First-principles data

DFT-r2SCAN gives La2Pd4AsP3 in P-4m2 an As 4s electron count per atom (filled states) of 1.6, a band center ε_4s − EF of occupied As states of -11.49 eV, an As 4p electron count per atom (filled states) of 3.4, a band center ε_4p − EF of occupied As states of -4.17 eV, a P 3p electron count per atom (filled states) of 3.6 and a band center ε_3p − EF of occupied P states of -3.93 eV.

r2SCAN+U predicts that Gd2Cu(SeO3)4 in P21/c has a Gd 5d electron count per atom (filled states) of 1.1, a Gd 5d-band center vs. VBM (occupied states) of -3.38 eV, a Gd 4f electron count per atom (filled states) of 7.1, a Gd 4f-band center vs. VBM (occupied states) of -3.00 eV, a Cu 3d electron count per atom (filled states) of 9.2 and a Cu 3d-band center vs. VBM (occupied states) of -3.45 eV.

DFT-r2SCAN gives HfTiW4 in F-43m, no. 216 a Hf 5d electron count per atom (filled states) of 3.0, a band center ε_5d − EF of occupied Hf states of -1.85 eV, a Ti 3d electron count per atom (filled states) of 2.7, a band center ε_3d − EF of occupied Ti states of -1.34 eV, a W 5d electron count per atom (filled states) of 5.0 and a band center ε_5d − EF of occupied W states of -2.49 eV.

DFT-r2SCAN predicts that ErAsSe in Pnma, no. 62 has an Er 5d electron count per atom (filled states) of 2.0, an As 4s electron count per atom (filled states) of 1.7, a band center ε_4s − EF of occupied As states of -10.87 eV, an As 4p electron count per atom (filled states) of 3.4, a Se 4p electron count per atom (filled states) of 4.6 and a band center ε_4p − EF of occupied Se states of -2.85 eV.

r2SCAN+rVV10 predicts that RbKSn2Bi2 in P3m1, no. 156 has a Sn 5p electron count per atom (filled states) of 2.6, a Sn 5p-band center vs. VBM (occupied states) of -2.25 eV, a Bi 6s electron count per atom (filled states) of 1.7, a Bi 6s-band center vs. VBM (occupied states) of -11.01 eV, a Bi 6p electron count per atom (filled states) of 3.6 and a Bi 6p-band center vs. VBM (occupied states) of -2.45 eV.

DFT-r2SCAN predicts that LaPtGa in P-6m2, no. 187 has a La 5d electron count per atom (filled states) of 2.0, a band center ε_5d − EF of occupied La states of -2.72 eV, a La 4f electron count per atom (filled states) of 0.2, a band center ε_4f − EF of occupied La states of -1.88 eV, a Pt 5d electron count per atom (filled states) of 9.0 and a band center ε_5d − EF of occupied Pt states of -3.35 eV.

r2SCAN+rVV10 predicts that Cs2AgLaBr6 in Fm-3m has a Cs 5p electron count per atom (filled states) of 6.0, a Cs 5p-band center vs. VBM (occupied states) of -7.51 eV, an Ag 4d electron count per atom (filled states) of 9.9, an Ag 4d-band center vs. VBM (occupied states) of -1.96 eV, a La 5d electron count per atom (filled states) of 1.7 and a La 4f electron count per atom (filled states) of 0.2.

r2SCAN+U predicts that PbBiPuO6 in P-31c has a Pb 6s electron count per atom (filled states) of 1.8, a Pb 6s-band center vs. VBM (occupied states) of -5.35 eV, a Pb 6p electron count per atom (filled states) of 0.8, a Pb 6p-band center vs. VBM (occupied states) of -3.09 eV, a Bi 6s electron count per atom (filled states) of 1.8 and a Bi 6s-band center vs. VBM (occupied states) of -7.57 eV.

r2SCAN+U predicts that CaV2O(PO4)2 in Pnma, no. 62 has a V 3d electron count per atom (filled states) of 3.1, a V 3d-band center vs. VBM (occupied states) of -2.59 eV, a P 3p electron count per atom (filled states) of 1.0, a P 3p-band center vs. VBM (occupied states) of -7.36 eV, an O 2p electron count per atom (filled states) of 5.1 and an O 2p-band center vs. VBM (occupied states) of -4.99 eV.

r2SCAN+rVV10 predicts that C26H38CuN4O8 in P1 has a C 2p electron count per atom (filled states) of 2.7, a C 2p-band center vs. VBM (occupied states) of -5.48 eV, an O 2p electron count per atom (filled states) of 4.7 and an O 2p-band center vs. VBM (occupied states) of -3.63 eV.

DFT-r2SCAN predicts that ScNi4Au in F-43m, no. 216 has a Sc 3d electron count per atom (filled states) of 2.0, a band center ε_3d − EF of occupied Sc states of -2.39 eV, a Ni 3d electron count per atom (filled states) of 8.9, a band center ε_3d − EF of occupied Ni states of -1.73 eV, an Au 5d electron count per atom (filled states) of 9.6 and a band center ε_5d − EF of occupied Au states of -4.84 eV.

DFT-r2SCAN predicts that Ta2CoNiIr2Zn2 in P-4m2, no. 115 has a Ta 5d electron count per atom (filled states) of 4.1, a band center ε_5d − EF of occupied Ta states of -3.52 eV, a Co 3d electron count per atom (filled states) of 7.8, a band center ε_3d − EF of occupied Co states of -2.56 eV, a Ni 3d electron count per atom (filled states) of 8.9 and a band center ε_3d − EF of occupied Ni states of -2.20 eV.

r2SCAN+rVV10 predicts that CsTlHfBr6 in P-31c, no. 163 has a Br 4p electron count per atom (filled states) of 5.4 and a Br 4p-band center vs. VBM (occupied states) of -1.44 eV.

r2SCAN+rVV10 predicts that CsAuI6 in P-1, no. 2 has a Cs 5p electron count per atom (filled states) of 6.0, a Cs 5p-band center vs. VBM (occupied states) of -7.58 eV, an Au 5d electron count per atom (filled states) of 9.4, an Au 5d-band center vs. VBM (occupied states) of -4.30 eV, an I 5p electron count per atom (filled states) of 5.2 and an I 5p-band center vs. VBM (occupied states) of -1.77 eV.

DFT-r2SCAN gives Ta2NiSi2 in C2/m a Ta 5d electron count per atom (filled states) of 4.2, a band center ε_5d − EF of occupied Ta states of -3.10 eV, a Ni 3d electron count per atom (filled states) of 8.9, a band center ε_3d − EF of occupied Ni states of -3.03 eV, a Si 3p electron count per atom (filled states) of 3.0 and a band center ε_3p − EF of occupied Si states of -4.77 eV.

r2SCAN+U gives barium cobalt vanadate in R-3, no. 148 a Ba 5p electron count per atom (filled states) of 5.9, a Ba 5p-band center vs. VBM (occupied states) of -11.25 eV, a Co 3d electron count per atom (filled states) of 7.1, a Co 3d-band center vs. VBM (occupied states) of -2.62 eV, a V 3d electron count per atom (filled states) of 2.9 and a V 3d-band center vs. VBM (occupied states) of -3.88 eV.

r2SCAN+rVV10 gives C15H15ClN2O3 in P-1, no. 2 a N 2p electron count per atom (filled states) of 3.8, a N 2p-band center vs. VBM (occupied states) of -5.30 eV, a Cl 3p electron count per atom (filled states) of 5.0 and a Cl 3p-band center vs. VBM (occupied states) of -2.69 eV.

DFT-r2SCAN gives Ca5Ni9P7 in P-6, no. 174 a Ni 3d electron count per atom (filled states) of 8.9, a band center ε_3d − EF of occupied Ni states of -2.19 eV, a P 3p electron count per atom (filled states) of 4.2 and a band center ε_3p − EF of occupied P states of -4.07 eV.

DFT-r2SCAN gives Y2NiGe4 in Amm2, no. 38 a Ge 4p electron count per atom (filled states) of 2.8 and a band center ε_4p − EF of occupied Ge states of -3.14 eV.

DFT-r2SCAN predicts that LaRuGeF in P4/nmm, no. 129 has a Ge 4s electron count per atom (filled states) of 1.3, a band center ε_4s − EF of occupied Ge states of -8.95 eV, a Ge 4p electron count per atom (filled states) of 2.8, a band center ε_4p − EF of occupied Ge states of -2.92 eV, a F 2p electron count per atom (filled states) of 5.5 and a band center ε_2p − EF of occupied F states of -7.39 eV.

r2SCAN+rVV10 predicts that Pb9(ClO4)2F16 in R-3, no. 148 has an O 2p electron count per atom (filled states) of 4.7, an O 2p-band center vs. VBM (occupied states) of -2.95 eV, a F 2p electron count per atom (filled states) of 5.6 and a F 2p-band center vs. VBM (occupied states) of -2.53 eV.

r2SCAN+U gives Ba3Fe2Ga2Al2O12 in P21, no. 4 a Ba 5p electron count per atom (filled states) of 5.9, a Ba 5p-band center vs. VBM (occupied states) of -10.60 eV, a Fe 3d electron count per atom (filled states) of 5.7, a Fe 3d-band center vs. VBM (occupied states) of -4.71 eV, a Ga 4s electron count per atom (filled states) of 0.5 and a Ga 4s-band center vs. VBM (occupied states) of -5.45 eV.

DFT-r2SCAN gives La3CuAl3 in C2/m, no. 12 an Al 3p electron count per atom (filled states) of 2.2 and a band center ε_3p − EF of occupied Al states of -1.85 eV.

DFT-r2SCAN gives LaRuH5 in P21/m a H 1s electron count per atom (filled states) of 1.1 and a band center ε_1s − EF of occupied H states of -5.77 eV.

r2SCAN+rVV10 predicts that C8H7ClO2Ru in P21/c, no. 14 has an O 2p electron count per atom (filled states) of 4.4, an O 2p-band center vs. VBM (occupied states) of -6.29 eV, a Cl 3p electron count per atom (filled states) of 5.5 and a Cl 3p-band center vs. VBM (occupied states) of -1.80 eV.

DFT-r2SCAN predicts that Pr2Re3B6 in C2/c has a Pr 5d electron count per atom (filled states) of 2.2, a band center ε_5d − EF of occupied Pr states of -3.09 eV, a Re 5d electron count per atom (filled states) of 5.8, a band center ε_5d − EF of occupied Re states of -3.20 eV, a B 2p electron count per atom (filled states) of 2.4 and a band center ε_2p − EF of occupied B states of -4.37 eV.

r2SCAN+U predicts that Sr2BiFeO6 in I4/m, no. 87 has an O 2p electron count per atom (filled states) of 5.2 and an O 2p-band center vs. VBM (occupied states) of -2.45 eV.

r2SCAN+rVV10 gives Hg3In2Se5S in R3 a Hg 5d electron count per atom (filled states) of 10, a Hg 5d-band center vs. VBM (occupied states) of -6.44 eV, an In 5s electron count per atom (filled states) of 1.0, an In 5s-band center vs. VBM (occupied states) of -6.21 eV, an In 5p electron count per atom (filled states) of 1.6 and a Se 4p electron count per atom (filled states) of 4.7.

DFT-r2SCAN gives Tl5IF8 in I-4 a Tl 6s electron count per atom (filled states) of 1.8, a Tl 6s-band center vs. VBM (occupied states) of -2.59 eV, a Tl 6p electron count per atom (filled states) of 0.6, a Tl 6p-band center vs. VBM (occupied states) of -2.85 eV, an I 5p electron count per atom (filled states) of 3.0 and an I 5p-band center vs. VBM (occupied states) of -3.96 eV.

r2SCAN+rVV10 gives C11H13NO3S in P-1, no. 2 a C 2p electron count per atom (filled states) of 2.7, a C 2p-band center vs. VBM (occupied states) of -4.66 eV, a H 1s electron count per atom (filled states) of 0.7, a H 1s-band center vs. VBM (occupied states) of -5.28 eV, an O 2p electron count per atom (filled states) of 4.3 and an O 2p-band center vs. VBM (occupied states) of -4.16 eV.

DFT-r2SCAN predicts that Ba2PdCuP2 in P-6m2 has a Ba 5p electron count per atom (filled states) of 6.0, a band center ε_5p − EF of occupied Ba states of -13.31 eV, a Pd 4d electron count per atom (filled states) of 9.4, a band center ε_4d − EF of occupied Pd states of -3.01 eV, a Cu 3d electron count per atom (filled states) of 9.8 and a band center ε_3d − EF of occupied Cu states of -2.75 eV.

r2SCAN+U gives YUO4 in R-3m an Y 4d electron count per atom (filled states) of 1.1, an Y 4d-band center vs. VBM (occupied states) of -4.18 eV, a U 6d electron count per atom (filled states) of 1.5, a U 6d-band center vs. VBM (occupied states) of -4.91 eV, a U 5f electron count per atom (filled states) of 2.5 and a U 5f-band center vs. VBM (occupied states) of -2.19 eV.